First-principles data

[r²SCAN+rVV10] intermetallic V3Ru2Fe2 (0001) surface (R-3m), 5.9 Å film (remark: doubtful): surface energy = 3.05 J/m²